Simulation summary

* NaTaSiO5 in C2/c: HSE06 hybrid DFT theoretical VBM–CBM gap 5.5 eV